## NiTi5P2S4 in Pmma
DFT (r2SCAN) results
remark: the magnetic order is undecided
highest magnetic moment on any atom: 0.38 Bohr magnetons
spontaneous magnetization: 0.04 T
magnitude of the spin polarization at the Fermi level: 30 %

## Na9Li4Fe3Zr3Ti5O27 in P3
DFT (r2SCAN) results
highest magnetic moment on any atom: 3.53 Bohr magnetons
spontaneous magnetization: 0.00 T
magnetic energy difference ΔE = E_other − E_FM (lowest-energy other order): -409.7 meV per magnetic atom

## CoSbO3 in P-3
r2SCAN+U+rVV10 results
highest magnetic moment on any atom: 2.59 Bohr magnetons
spontaneous magnetization: 0.00 T
magnetic energy difference ΔE = E_other − E_FM (lowest-energy other order): -13 meV per magnetic atom

## Co2GaF7 in C2221
r2SCAN+U results
highest magnetic moment on any atom: 2.63 Bohr magnetons

## Fe2Sn13 in P-1
DFT (r2SCAN) results
highest magnetic moment on any atom: 1.86 Bohr magnetons
spontaneous magnetization: 0.00 T
magnitude of the spin polarization at the Fermi level: 0.00 %
magnetic energy difference ΔE = E_other − E_FM (lowest-energy other order): -5 meV per magnetic atom

## GdB2C in Pmma
DFT (r2SCAN) results
highest magnetic moment on any atom: 6.92 Bohr magnetons
spontaneous magnetization: 0.00 T
magnitude of the spin polarization at the Fermi level: 0.00 %
magnetic energy difference ΔE = E_other − E_FM (lowest-energy other order): -11 meV per magnetic atom

## GdAl22O34 in P-1
DFT (r2SCAN) results
highest magnetic moment on any atom: 7.13 Bohr magnetons
spontaneous magnetization: 0.00 T
magnetic energy difference ΔE = E_other − E_FM (lowest-energy other order): -28 meV per magnetic atom

## GaMoTe2 in Cmmm
r2SCAN+rVV10 results
highest magnetic moment on any atom: 1.03 Bohr magnetons
spontaneous magnetization: 0.00 T
magnitude of the spin polarization at the Fermi level: 0.00 %
magnetic energy difference ΔE = E_other − E_FM (lowest-energy other order): -99 meV per magnetic atom